DFT results

Crystal, Case, Theory, Remark, log10 of the uptake rate ratio of Mo(110) to SiO2 at 250 °C
bare Mo(110) versus amorphous SiO2 with 4.1 OH per nm², "initial uptake of MoCl5 after the inhibitor pinacolborane (100 Pa; a full layer wherever it stays), precursor at 10 Pa", transition-state theory on optB88-vdW//r2SCAN+rVV10 (no better than guessing on published processes), "r2SCAN+rVV10 missed its lab check on sticking probabilities; first steps on ideal surfaces, not a film's selectivity; one patch of a glass that a learned potential made; the slab has a lower form; this approach missed its lab check on selectivity; uptake on Mo(110) is rough; uptake on SiO2 is rough", 0.0